Q: What does DFT (r2SCAN) give for the (11-20) trigonal FeMnNi surface (P3m1) (6.1-Å-thick slab) (remark: doubtful: it includes the strain energy of another functional's geometry)?
A: The γ_surf is 3.11 J/m2.

Task: estimate the DFT-PBE result for the (001) tetragonal Al3Ru2 surface (I4/mmm) (21.5-Å-thick slab).
Answer: γ_surf 1.30 J/m2

Task: estimate the DFT-PBE result for the (11-20) rhombohedral F4PbSr surface (R-3m) (6.2-Å-thick slab) (remark: doubtful: it includes the strain energy of another functional's geometry).
Answer: γ_surf 0.40 J/m2

Q: What does DFT-PBEsol give for the (11-20) trigonal ordered Cd0.5Zn0.5Te surface (P3m1) (6.6-Å-thick slab)?
A: The γ_surf is 0.26 J/m2.

Task: estimate the DFT-PBEsol result for the (11-20) rhombohedral Al6Ni surface (R-3m) (7.1-Å-thick slab).
Answer: γ_surf 1.28 J/m2

Task: estimate the PET-OMat-S (machine-learned potential) result for the (11-20) surface of GaAl3As3Bi (R3m) (10.3 Å film).
Answer: γ_surf 0.47 J/m2

Task: estimate the DFT-PBEsol result for the (100) tetragonal MnNaP surface (P4/nmm) (5.6-Å-thick slab).
Answer: γ_surf 1.15 J/m2

Q: What does PW91 give for the (110) zinc-blende CoN surface (7.5-Å-thick slab) (remark: doubtful: it includes the strain energy of another functional's geometry)?
A: The γ_surf is 1.18 J/m2.

Task: estimate the DFT (r2SCAN) result for the (100) tetragonal Al2As3Ga surface (I-4m2) (8.0-Å-thick slab) (remark: doubtful: it includes the strain energy of another functional's geometry).
Answer: γ_surf 0.81 J/m2

Q: What does DFT-PBEsol give for the (110) surface of Co3Ni (P4/mmm) (6.9 Å film)?
A: The γ_surf is 2.86 J/m2.

In the lab, O2Si (phase not stated) shows a mean surface energy of 0.307 J/m² (silica).
Q: What does DFT (LDA) give for the (001) alpha-cristobalite O2Si surface (12.4-Å-thick slab) (remark: doubtful: it includes the strain energy of another functional's geometry)?
A: The γ_surf is 2.15 J/m2.

Task: estimate the MACE-MPA-0 (machine-learned potential) result for the (100) tetragonal AuBiCu surface (P4/nmm) (4.2-Å-thick slab).
Answer: γ_surf 0.58 J/m2

Task: estimate the PET-OMAD-S (machine-learned potential) result for the (111) cubic CuTa3 surface (Pm-3m) (9.3-Å-thick slab).
Answer: γ_surf 2.40 J/m2

Q: What does PBE+D3 give for the (100) surface of SnO2 (I4/m) (10.8 Å film) (remark: doubtful: it includes the strain energy of another functional's geometry)?
A: The γ_surf is 0.87 J/m2.

Task: estimate the DFT-PBE result for the (010) orthorhombic N3NbTiZr surface (Imm2) (8.9-Å-thick slab).
Answer: γ_surf 1.29 J/m2

Task: estimate the MACE-MPA-0 (machine-learned potential) result for the (010) orthorhombic CoGeNiSi surface (Pmn21) (10.6-Å-thick slab).
Answer: γ_surf 1.68 J/m2